Q: What does HSE06 ΔSCF on r²SCAN+rVV10 geometries give for a C atom (in CH6AlN2; bonded to 3 H and Al) of the adsorbed product of the step O-AlMe2* + N2H4 → O-AlMe(NHNH2)* + CH4 (earlier: AlMe3 monomer binds at O-H and loses Me as CH4) on (101)-oriented α-cristobalite SiO2 with a single-silanol surface concentration of 4.9 × 10¹⁴ cm⁻² (adsorbed at a surface density of 0.61 × 10¹⁴ per cm²) (remark: not checked against measurements; the product may have lower forms)?
A: The C 1s core-electron binding energy shift (ΔCEBE) relative to C attached to 3 H and Al in an isolated Al(CH3)3 molecule is -0.10 eV.